DFT results

Calculations on trigonal intermetallic W3ReFe8 (P3m1) with SevenNet-0 (machine-learned potential) yield a K0 of 259 GPa.
Calculations on tetragonal ordered In0.5Sc0.5N (P4/mmm) with PET-MAD-S 1.6 (machine-learned potential) yield a K0 of 196 GPa.
Calculations on Sc2GaAlS6 (R3) with DFT (PBEsol) yield a K0 of 86 GPa.
Calculations on CoCuAl (I4mm) with MACE-MPA-0 (machine-learned potential) yield a K0 of 151 GPa.